Formula & Symmetry & Case & Method & Remark & Surface energy γ [J m-2] \\
\hline
orthorhombic HfTiSi$_2$ & No. 31 & (100) face, 7.4 Å thin film & SevenNet-l3i5 (machine-learned potential) & - & 1.86 \\
hexagonal Ag$_3$Ge & No. 187 & (11$\bar{2}$0) face, 5.7 Å thin film & MACE-MPA-0 (machine-learned potential) & - & 0.65 \\
orthorhombic TiSi & No. 65 & (100) face, 7.3 Å thin film & DFT-PBE & - & 1.57 \\
orthorhombic HfSnS$_4$ & No. 74 & (110) face, 7.7 Å thin film & vdW-DF & doubtful: it includes the strain energy of another functional's geometry & 0.46 \\
Al2GaP2As & P3m1 & (11-20) surface, 7.8 Å film & PW91 & doubtful: it includes the strain energy of another functional's geometry & 0.76 \\
triclinic MgAl$_4$ & No. 2 & (010) face, 4.7 Å thin film & DFT (LDA) & doubtful: it includes the strain energy of another functional's geometry & 1.13 \\
orthorhombic SrSnS$_3$ & No. 62 & (010) face, 3.9 Å thin film & PET-OMAD-S+D3(BJ) (machine-learned potential) & - & 0.57 \\
Cu2AsBr(11-20) surface & P3m1 & 3.5 Å thick & PET-OMAD-S (machine-learned potential) & - & 0.29 \\
Ba2Ag2PBi & P-6m2 & (11-20) surface, 4.7 Å film & r²SCAN+D3(BJ) & doubtful: it includes the strain energy of another functional's geometry & 0.75 \\
orthorhombic PtNiGeSi & No. 25 & (110) face, 7.1 Å thin film & DFT-PBEsol & - & 0.81 \\
B2 RhAl & Pm-3m & (110) surface, 12.7 Å film & DFT-PBE & - & 1.74 \\
L10 CoPt & P4/mmm & (110) surface, 9.4 Å film & DFT-PBEsol & - & 2.59 \\
orthorhombic IrPdGe$_2$ & No. 26 & (010) face, 6.2 Å thin film & DFT-r2SCAN & - & 1.61 \\
rhombohedral AgHF$_2$ & No. 166 & (10$\bar{1}$0) face, 6.7 Å thin film & PBE+D4 & doubtful: it includes the strain energy of another functional's geometry & 0.33 \\
trigonal PdNi$_2$ & No. 164 & (11$\bar{2}$0) face, 5.2 Å thin film & DFT-PBEsol & - & 2.21 \\
rhombohedral TiNbRu$_4$Al$_2$ & No. 166 & (10$\bar{1}$0) face, 6.2 Å thin film & DFT-PBE & doubtful: it includes the strain energy of another functional's geometry & 2.67 \\
α-GeTe & - & (11$\bar{2}$0) face, 16.9 Å thin film & DFT-r2SCAN & doubtful: it includes the strain energy of another functional's geometry & 0.30 \\
monoclinic NbAsP & No. 12 & (100) face, 11.9 Å thin film & DFT-r2SCAN & - & 2.21 \\
monoclinic TaNb & No. 11 & (100) face, 5.6 Å thin film & vdW-DF-C09 & doubtful: it includes the strain energy of another functional's geometry & 3.13 \\
orthorhombic In$_2$GaTe$_3$ & No. 71 & (100) face, 6.5 Å thin film & MACE-MPA-0 (machine-learned potential) & - & 0.30 \\
orthorhombic FeCoNi & No. 44 & (100) face, 4.8 Å thin film & MEAM (force field) & - & 2.17 \\
orthorhombic Zr$_3$RhCu$_2$ & No. 65 & (100) face, 4.5 Å thin film & PET-OMAD-S (machine-learned potential) & - & 1.40 \\
PtNiGa2 & P4/mmm & (110) surface, 6.4 Å film & MACE-MPA-0 (machine-learned potential) & - & 0.64 \\
monoclinic Al$_2$AsN & No. 8 & (010) face, 5.4 Å thin film & DFT-PBEsol & - & 0.71 \\